{"formula": "TlGaSe₂", "sg": "I222, #23", "xc": "PBE", "formation energy [eV per atom]": -0.35}
{"formula": "WGeC₂", "sg": "P3m1, #156", "xc": "PET-OMat-S (machine-learned potential)", "formation energy [eV per atom]": 0.61}
{"formula": "SnGeSi₂O₈", "sg": "Cmm2, #35", "xc": "r2SCAN", "remark": "doubtful: it includes the strain energy of another functional's geometry", "formation energy [eV per atom]": -2.32}
{"formula": "BaSrHf₂O₆", "sg": "P4/mmm, #123", "xc": "r²SCAN+rVV10", "remark": "doubtful: it includes the strain energy of another functional's geometry", "formation energy [eV per atom]": -3.80}
{"formula": "SnPb₉Si₆", "sg": "P3m1, #156", "xc": "PBE", "formation energy [eV per atom]": 0.42}
{"formula": "Ca₂CrNiO₆", "sg": "P4/mmm, #123", "xc": "BLYP", "remark": "doubtful: it includes the strain energy of another functional's geometry", "formation energy [eV per atom]": -2.15}
{"formula": "Pb₂HfZrO₆", "sg": "P4/mmm, #123", "xc": "SevenNet-l3i5 (machine-learned potential)", "formation energy [eV per atom]": -2.46}
{"formula": "rutile MgF₂", "sg": "P4₂/mnm, #136", "xc": "r²SCAN+rVV10", "remark": "doubtful: it includes the strain energy of another functional's geometry", "formation energy [eV per atom]": -3.91, "expt.": "formation enthalpy -1124.2 kJ/mol (298 K)"}
{"formula": "Mn3AlC", "sg": "Pm-3m", "xc": "LDA", "formation energy [eV per atom]": -0.22}
{"formula": "Ge₂Ti₂Te₅", "sg": "P-3m1, #164", "xc": "rev-vdW-DF2", "formation energy [eV per atom]": -0.35}
{"formula": "NbSnTe₄", "case": "isolated sheet", "xc": "PBEsol", "formation energy [eV per atom]": -0.17}
{"formula": "CoNiSn₂", "sg": "P-3m1, #164", "xc": "r2SCAN", "remark": "doubtful: it includes the strain energy of another functional's geometry", "formation energy [eV per atom]": -0.04}
{"formula": "fct CoPt", "case": "ferromagnetic configuration", "xc": "AM05", "remark": "doubtful: it includes the strain energy of another functional's geometry", "formation energy [eV per atom]": -0.07}
{"formula": "B27 FeB", "xc": "PBE", "formation energy [eV per atom]": -0.37, "expt.": "formation enthalpy -71.2 kJ/mol (orthorhombic)"}
{"formula": "Cu₃ZnO₄", "sg": "Imm2, #44", "xc": "MACE-MPA-0 (machine-learned potential)", "formation energy [eV per atom]": -0.77}
{"formula": "Zr6BiSb", "sg": "P-6m2", "xc": "RPBE", "formation energy [eV per atom]": -0.25}